First-principles data

We ran DFT-r2SCAN on C<sub>6</sub>CoCs<sub>2</sub>KN<sub>6</sub> (P2<sub>1</sub>/c) and found that its shear elastic modulus is 6.0 GPa, its Young's modulus is 16.0 GPa, its Poisson's ratio ν is 0.35, its ρ<sub>calc</sub> is 2.52 g/cc, its bulk modulus B is 17.1 GPa and its A<sub>U</sub> is 0.76. We ran r2SCAN+rVV10 shifted to the HSE06 gap on the francium silver zirconium selenide Fr<sub>2</sub>Ag<sub>2</sub>ZrSe<sub>4</sub> (C222) and found that its index of refraction along a at a wavelength of 589 nm is 2.49, its refractive index along the b axis at 589 nm is 2.43 and its n<sub>c</sub>(589 nm) is 2.48.